With r2SCAN, we obtain for Cu2Al2TeSe3 (C2, no. 5) a hole polaron mass of 0.70 m_e.
Calculations on holes in 21R-SiC (R3m, no. 160) with HSE06 with spin–orbit coupling yield a Seebeck coefficient at 600 K (doping 1e+18 per cm³) of 690 μV/K and a Seebeck coefficient at 600 K (doping 1e+19 per cm³) of 492 μV/K.
With r²SCAN+rVV10, we obtain for ZrSe2 (P6_3mc, no. 186) (for T = 300 K) a frequency below which heat is carried in 100 nm grains (50%) of 64 cm-1 and a frequency below which heat is carried in 100 nm grains (90%) of 140 cm-1.
With r2SCAN, we obtain for LiLa(CO3)2 (C2/c, no. 15) (for T = 300 K) a lattice thermal conductivity of 2.8 W/(m K), an isotopically pure lattice thermal conductivity of 2.8 W/(m K), a lattice thermal conductivity in 100 nm grains of 2.2 W/(m K), a lattice thermal diffusivity of 1.2 mm²/s and a heat capacity weighted anharmonic linewidth percent of frequency of 2.3.
Calculations on ErAu/β-Ga2O3(-201) with r²SCAN with HSE06 band edges (remark: this method failed its lab check; 4f levels left out) yield an electron barrier of -0.37 eV and a hole barrier of 4.55 eV.
Calculations on 197Au Mössbauer spectroscopy of V3Cr2Au (P4/mmm, no. 123) with r2SCAN yield a quadrupole splitting (Au) of -1.72 mm/s, a field gradient Vzz (Au) of -16.2 ×10²¹ V/m² and a field gradient's asymmetry (Au) of 0.00.
With r²SCAN with HSE06 band edges, we obtain for F incorporated on the O sublattice (FO) in RbNbO3 (P4mm, no. 99) (2c site (0.5, 0, 0.6), most favorable growth conditions for this defect) (remark: further charges may be stable) a formation energy with Fermi level in mid gap of -0.42 eV.
With HSE06 with spin–orbit coupling, we obtain for La4YN5 (I4, no. 79) a undoped Seebeck coefficient (600 K) of -322 μV/K and a undoped Seebeck coefficient (900 K) of -252 μV/K.
With r²SCAN with spin–orbit coupling, we obtain for KMn(CO3)F (P-6c2) an orbital moments (spins along c, Mn) of 0.001 μB and an orbital moments (spins along a, Mn) of 0.002 μB.
Calculations on Sb incorporated on the Ge sublattice (SbGe) in CaGeO3 (P-1, no. 2) (2i site at (0.15, 0.91, 0.22), under the growth conditions most favorable for the defect) with r²SCAN with HSE06 band edges (remark: further charges may be stable) yield a formation energy with Fermi level at valence band top (charge +1) of -1.40 eV, a formation energy with Fermi level at valence band top (charge 0) of 2.21 eV and a formation energy with Fermi level at valence band top (charge -1) of 5.81 eV.
With r²SCAN with spin–orbit coupling, we obtain for Ca4SbAsO (I4mm, no. 107) a undoped conductivity over relaxation time (a, 600 K) of 7.7e-06 ×10¹⁸ per Ω m s and a undoped conductivity over relaxation time (c, 600 K) of 1.7e-06 ×10¹⁸ per Ω m s.
With r²SCAN with spin–orbit coupling, we obtain for HfCo4Ge2 (P4_2/mnm, no. 136) an orbital moments (spins along c, Hf) of 0.015 μB and an orbital moments (spins along a, Hf) of -0.001 μB.
With r²SCAN with HSE06 band edges, we obtain for W incorporated on the Ta sublattice (WTa) in ZnTa2O6 (Pbcn, no. 60) (crystallographic site 4c, frac. coords. [0, 0.44, 0.25]) a zero phonon line (hole capture at charge 0) of 3.75 eV, a relaxation energy (hole capture at charge 0) of 0.86 eV, a mean phonon energy (hole capture at charge 0) of 84 meV, a lower bound on the Huang Rhys factor (hole capture at charge 0) of 10.2, a classical barrier to nonradiative capture (hole capture at charge 0) of 2.45 eV and an emission peak if radiative (hole capture at charge 0) of 2.90 eV.
Calculations on 197Au Mössbauer spectroscopy of Hf4AuGaC2 (P-6m2, no. 187) with r2SCAN yield a quadrupole splitting (Au) of -4.35 mm/s, a field gradient Vzz (Au) of -41.0 ×10²¹ V/m² and a field gradient's asymmetry (Au) of 0.00.
With r2SCAN, we obtain for Cr5Os (P4/mmm, no. 123) a field gradient Vzz (Os) of 2.77 ×10²¹ V/m², a field gradient's asymmetry (Os) of 0.00, a quadrupole coupling size (Os) of 57.5 MHz and a highest NQR line (Os) of 28.8 MHz.
Calculations on 1T-Li2MnO2 with r²SCAN with spin–orbit coupling yield a magnetic anisotropy constant of 0.050 MJ/m³ and a magnetic anisotropy energy of 0.014 meV per magnetic atom.